Calculated properties

Si: silicon with 1 B and 3 N added, and 3 Si removed, structure 5ab357 / PBEsol / energy change from the start: 0.09 eV